When type-I clathrate Ba4Si23 is calculated with r2SCAN, the g(E_F) is 0.58 per eV per atom.